At the RPBE level, intact Hf–O bond near the amorphous HfO₂/amorphous InGa₃Zn₂O₈ interface (3.0 Å into the amorphous HfO2 from interface 1, total charge 0, reaction: Hf-O + H2O → Hf-OH + H-O) (remark: one path at one site in one model; a route with other bond changes is lower; may include a change elsewhere in the stack; the products have a lower arrangement; not checked against measurements) shows a reverse activation energy of 0.93 eV. At the r2SCAN+rVV10 level, the etch step *Ga + *OH + HBr(g) → *Ga-Br + H2O(g) (HBr turning OH into H2O) on GaN(10-10), with one OH on each top Ga and one H on each top N (0.99 nm² cell) (remark: not checked against measurements; a higher saddle may lie on the way; the saddle covers only a later part of the step; the saddle covers only part of the step) shows an Ea,rev (from adsorbed products) of 0.66 eV. At the HSE06-D3(BJ)//r2SCAN+rVV10 level, the etch step ClF3(g) → ClF (near the surface, with no covalent bond to it) + 2 F (together on the site's own Si), with the surface's Si-Si (the named bond) parted (the first reaction of ClF3 near the Si-Si back bond of (*Si)3SiF) on F-terminated Si(111) with one F per top-layer Si atom (surface area of 1.15 nm² per cell) (remark: r2SCAN+rVV10 missed its lab check on barriers; a structure isn't fully relaxed; another bond may react more easily; its electronic state is in doubt) shows a reverse activation energy of 4.03 eV. According to hybrid DFT (HSE06), a Si dangling bond (backed by two N and one O) near the interface of Si4O5N2 on Si(001) (4.1 Å into the amorphous Si4O5N2 from interface 1, total charge 0, reaction: Si• + NH3 → Si-NH2 + H) (remark: one path at one site in one model; the bonds that change differ from those named; not checked against measurements) has a reverse activation energy of 0.18 eV. According to hybrid DFT (HSE06), a Si dangling bond (backed by one Ge, one O and one Si) near the interface of HfO2/SiO2 on Si0.75Ge0.25(001) strained to Si (0.6 Å into the Si0.75Ge0.25 from interface 1, the upper (001) face of Si0.75Ge0.25 against SiO2, total charge 0, reaction: Si-H → bare Si + H on a nearby anion) (remark: one path at one site in one model; the products have a lower arrangement; this method missed its lab check) has a reverse activation energy of 0.13 eV and a reaction energy, ΔE of 3.18 eV. At the HISS level, an O vacancy near the interface of amorphous SiO2 on amorphous InGaZnO4 (model 2) (1.3 Å into the amorphous InGaZnO4 from interface 2, total charge +2, reaction: H in the O vacancy + H on a nearby anion → the vacancy + H2) (remark: one path at one site in one model; not checked against measurements) shows a reverse activation energy of 0.25 eV. At the rev-vdW-DF2//r2SCAN+rVV10 level, the etch step (*O)3GeF + HF(g) + H2O(g) → (*O)2GeF2 + *OH + H2O(g) (HF breaking the Ge-O back bond, with H2O as the proton's relay; Ge in place of the reacting Si atom) on hydroxylated α-cristobalite SiO₂(101) (4.9 OH/nm², single silanols) (simulation cell of 1.63 nm²) (remark: r2SCAN+rVV10 missed its lab check on barriers; a barrierless path may exist; a higher saddle may lie on the way; a lower path may exist; the saddle covers only a later part of the step; the saddle covers only part of the step) shows an Ea,rev (from adsorbed products) of 0.12 eV. At the DFT (r2SCAN) level, a C dangling bond (three Si back bonds) near the interface of SiO₂ with the polar faces of 4H-SiC (0.8 Å into the 4H-SiC from interface 2, the C face, (000-1), of 4H-SiC against SiO2, total charge 0, reaction: C• + H2 → C-H + H) (remark: one path at one site in one model; the products have a lower arrangement; the same calculation in HSE06 missed its lab check) shows a reverse activation energy of 0.10 eV and a reaction energy, ΔE of 0.06 eV. At the r2SCAN+rVV10 level, the ligand transfer O* + Hhfac → O-H* + hfac*, which hands hfac to a top Al atom (originally bonded to 3 O) on clean α-Al₂O₃(0001) surface (surface area of 1.37 nm² per cell) (remark: not checked against measurements; a barrierless path may exist; a higher saddle may lie on the way; a lower path may exist; the saddle covers only a later part of the step; the saddle covers only part of the step; the saddle may be that of another motion) shows a reverse activation energy of 0.06 eV. According to RPBE, near-interface Si dangling bond (back bonds: 2 N, 1 O) in Si₂N₂O on Si(001) (3.5 Å into the amorphous Si2N2O from interface 1, total charge 0, reaction: Si• + HCl → Si-Cl + H) (remark: one path at one site in one model; an end point may not be fully relaxed; more than one step, with one saddle converged; the products have a lower arrangement; not checked against measurements) has a reverse activation energy of 0.16 eV. At the RPBE level, a Si dangling bond (backed by three O) near the interface of SiO2 on Si0.75Ge0.25(001) strained to Si (3.6 Å into the amorphous SiO2 from interface 2, total charge 0, reaction: Si-H + HF → Si-F + H2) (remark: one path at one site in one model; the products have a lower arrangement; not checked against measurements) shows a reverse activation energy of 2.41 eV and a reaction energy, ΔE of -0.86 eV. At the HSE06-D3(BJ)//r2SCAN+rVV10 level, the etch step (*Ge)2GeBr2 + HBr(g) → (*Ge)GeBr3 + *GeH (HBr breaking the Ge-Ge back bond; once the site has reacted with 1 Br2) on Br-terminated Ge(111) with one Br per top-layer Ge atom (surface area of 1.25 nm² per cell) (remark: r2SCAN+rVV10 missed its lab check on barriers; a barrierless path may exist; a higher saddle may lie on the way; an adsorbed atom starts beneath the surface; includes the strain of a crowded layer; other bonds change too; the saddle covers only a later part of the step; the saddle covers only part of the step) shows a reverse activation energy of 0.55 eV.